At the AM05 level, Pb2Cd2S3Te (space group Amm2) shows a heat of formation of -0.42 eV per atom.

At the vdW-DF3-opt2 level, B4Ta3Ti (space group Pmm2, no. 25) shows a heat of formation of -0.85 eV per atom.

At the PBEsol level, NbPt6Sn (space group P4/mmm, no. 123) shows a heat of formation of -0.52 eV per atom.

According to WC, Al5CrTi6 (space group P2/m, no. 10) (remark: doubtful: it includes the strain energy of another functional's geometry) has a heat of formation of -0.33 eV per atom.

At the HSE06+D3(BJ) level, Se3SnTe3Ti2 (space group P3m1, no. 156) (remark: doubtful: it includes the strain energy of another functional's geometry) shows a heat of formation of -0.73 eV per atom.

According to PET-MAD-S 1.6 (machine-learned potential), Ag5Zn3 (space group P4/mmm, no. 123) has a heat of formation of 0.00 eV per atom.

At the PET-OMAD-S (machine-learned potential) level, BaCu2Ga (space group R-3m) shows a heat of formation of -0.20 eV per atom.

At the MACE-MPA-0 (machine-learned potential) level, Fe7Ti6 (space group R-3m, no. 166) shows a heat of formation of -0.23 eV per atom.

According to r2SCAN+D3(BJ), Se6Sn2Ta (space group C2/m, no. 12) has a heat of formation of -0.56 eV per atom.

According to SevenNet-l3i5 (machine-learned potential), Cl6Cs2IrNa (space group Fm-3m, no. 225) has a heat of formation of -1.41 eV per atom.

At the PET-OMat-S (machine-learned potential) level, cubic CsPbBr3 (space group Pm-3m) shows a heat of formation of -1.44 eV per atom.

At the WC level, B1-molybdenum mononitride (remark: doubtful: it includes the strain energy of another functional's geometry) shows a heat of formation of -0.19 eV per atom. As measured, MoN (phase not stated) has a formation enthalpy of -17 kcal/mol.

At the PBEsol level, MgFePdPt (space group Pmmm) shows a heat of formation of -0.38 eV per atom.

At the optPBE-vdW level, Al7Ta6 (space group R-3m, no. 166) shows a heat of formation of -0.24 eV per atom.

At the PET-OMat-S (machine-learned potential) level, Hf2Ni3Si4 (space group P-3m1, no. 164) shows a heat of formation of -0.40 eV per atom.

At the PBEsol level, CGe4SnV4 (space group I-4m2, no. 119) shows a heat of formation of 0.41 eV per atom.